{"formula": "isolated neutral Sn–Au atom pair", "case": "lowest electronic state found, spin-unrestricted", "xc": "scalar-relativistic r²SCAN", "expectation value of S² (1.5 Å apart)": 0.76, "expectation value of S² (1.6 Å apart)": 0.76, "expectation value of S² (1.8 Å apart)": 0.76, "expectation value of S² (2 Å apart)": 0.76, "expectation value of S² (2.2 Å apart)": 0.76, "expectation value of S² (2.4 Å apart)": 0.76}
{"formula": "GaAs", "sg": "F-43m, cubic", "case": "substitutional Te on the As site at the Ga-core 90° Shockley partial, Burgers vector 1/6⟨112⟩, line along ⟨110⟩, glide plane (111), core structure: glide set, with the double-period reconstruction, one defect per 16.0 Å of line", "xc": "dielectric-dependent r²SCAN hybrid on r²SCAN geometries", "remark": "the same calculation in r2SCAN missed its lab check in Si; includes the potential of a charged line, which depends on the cell", "binding energy to the dislocation (positive if they attract, charge +1) [eV]": 0.59}
{"formula": "Y3Ir", "sg": "Pnma, orthorhombic", "case": "r2SCAN structure, axes c < a < b", "xc": "PBEsol + Boltzmann transport with a constant mean free path", "remark": "the same calculation in r2SCAN missed its lab check; a component's sign depends on the scattering that is assumed", "ordinary weak-field Hall coefficient at 295 K (negative if electron-like) (field along a) [×10⁻¹⁰ m³/C]": 5.99, "ordinary weak-field Hall coefficient at 295 K (negative if electron-like) (field along b) [×10⁻¹⁰ m³/C]": 0.792, "ordinary weak-field Hall coefficient at 295 K (negative if electron-like) (field along c) [×10⁻¹⁰ m³/C]": -3.80, "ordinary weak-field Hall coefficient at 295 K (negative if electron-like) (averaged over directions) [×10⁻¹⁰ m³/C]": 0.994}
{"formula": "amorphous Si3N4, surface groups: 4.3 NH2/nm² + 4.3 NH/nm²", "case": "reaction N-H* + Ru(tmm)(CO)3 → N-Ru(CO)3(tmm·H)* (Ru(tmm)(CO)3 = tricarbonyl(trimethylenemethane)ruthenium) at a full inhibitor layer of hexafluoroacetylacetone (enol) (bound by Hhfac + NH2* → C5HO2F6* + NH3; 1.7 per nm²), 1.16 nm² cell, gas at 10 Pa", "xc": "transition-state theory on rev-vdW-DF2//r²SCAN+rVV10", "remark": "not checked against measurements; from a constrained structure, not a true saddle; its edge-sharing tetrahedra may be unusually reactive; one patch of a glass that a learned potential made; the product can fall back, so it assumes a further step that takes 1 s; the slab has a lower form; with estimated vibrations", "log10 of the net rate per site in s⁻¹, ignoring competing reactions (150 °C)": -30.1, "log10 of the net rate per site in s⁻¹, ignoring competing reactions (250 °C)": -26.0, "log10 of the net rate per site in s⁻¹, ignoring competing reactions (350 °C)": -24.0}